First-principles data

Within r²SCAN, LaNiSi₂(110) surface (space group Cmcm) (La-terminated, with Si beneath) is found to have a change in distance of the outermost La atoms from the slab midplane on relaxation of -0.11 Å.
Within r2SCAN with HSE06 band edges, lithium substituting for beryllium in CdBeSe₂ (space group Pna2₁) (remark: further charges may be stable) is found to have an acceptor ionization energy (0/−) of 0.48 eV and an acceptor level (0/−) below E_c of 2.33 eV.
SrCuP(101̄1) surface (space group P6₃/mmc) (terminated by half a plane of Sr, with Cu beneath) was studied in r²SCAN, where its isotropic part of the surface stress tensor (positive for tension) equals 0.1 N/m.
Ge on Al's site next to Mg on Al's site in wurtzite AlN (space group P63mc) was studied in r²SCAN, where its donor level (+/0) above E_v equals -0.16 eV and its transition level (0/2−) above E_v equals 4.60 eV.